DFT results

1. trigonal KNaCd₂Sb₂ in P-3m1, barium on the potassium site (Ba_K), substituted fraction x = 1/4: HSE06 hybrid DFT calculated electronic gap between occupied and empty levels 0.000 eV
2. triclinic Ga₅BAs₆ in P1, sulfur on the arsenic site (S_As) (site 5 of 6), substituted fraction x = 1/24: r2SCAN+SOC (remark: doubtful: it includes the strain energy of another functional's geometry) substitution energy 0.03 eV
3. orthorhombic W₃Ta₃Al₂ in Pmm2: r2SCAN+SOC average volume per atom 16.3 Å^3/atom
4. Cr12PdRh3 in Fm-3: revTPSS average DOS within approximately ±0.4 eV of the Fermi level 1.375 states/eV per atom
5. triclinic CdAl₂S₃Se in P1, phosphorus on the selenium site (P_Se), substituted fraction x = 1/5: r2SCANh calculated largest gap near EF 2.270 eV, calculated electronic gap between occupied and empty levels 2.270 eV, total spin magnetic moment of the cell 1 μ_B, maximum atom-resolved spin moment 0.488 μ_B
6. orthorhombic In₅PAs₄(010) in Imm2, 10.7 Å slab: r2SCAN+D3(BJ) (remark: doubtful: it includes the strain energy of another functional's geometry) surface energy γ 0.71 J/m^2
7. rhombohedral Rh₂Ni₃(0001) in R-3m, 10.3 Å slab: HSE06 hybrid DFT average DOS within approximately ±0.2 eV of the Fermi level 0.425 states/eV per atom, spin polarization P close to the Fermi level -27.20 %, maximum atom-resolved spin moment 1.247 μ_B
8. monoclinic In₃AlSb₄(100) in C2/m, 14.0 Å slab: HSE06 hybrid DFT (remark: doubtful: the cells may differ in a second way, such as a distortion that only some of them made, so their differences needn't come from the stated change) WF 4.01 eV
9. rhombohedral Hf₃NbMo₂N₆ in R3, tungsten on the hafnium site (W_Hf) (site 3 of 3), substituted fraction x = 1/12: r2SCAN+D3(BJ) (remark: doubtful) substitution energy 2.52 eV
10. delafossite YCuO₂ in R-3m, lanthanum on the yttrium site (La_Y), substituted fraction x = 1/7: r2SCAN meta-GGA calculated largest gap near EF 2.901 eV, calculated electronic gap between occupied and empty levels 2.901 eV; vs experimental value: undoped YCuO2 (phase not stated): optical gap 3.5 eV
11. orthorhombic Ta₂W₃C₅ in Amm2, neutral tantalum-site vacancy (V_Ta), cell size N_atoms = 30: DFT-LDA average DOS within approximately ±0.4 eV of the Fermi level 0.439 states/eV per atom
12. ZrMnFeP2 in I-4m2, Hf substituting for Zr, 1 in 5: r2SCAN meta-GGA average DOS within approximately ±0.4 eV of the Fermi level 0.526 states/eV per atom
13. triclinic CdAlCl₄ in P-1, 2D sheet, 2-layer stack: DFT-LDA ionization potential (IP) 6.61 eV
14. Be₂Re, (10-10) surface slab, thickness ≈ 11 Å, Zn substituted for the outermost Be: r2SCAN meta-GGA calculated energy gap 0.00 eV
15. KTaO3 in R-3, (11-20) surface, 8.1 Å film: r2SCAN+rVV10 electron affinity χ 2.20 eV
16. monoclinic Ca₄Mg in Cc: r2SCAN meta-GGA average DOS within approximately ±0.4 eV of the Fermi level 1.043 states/eV per atom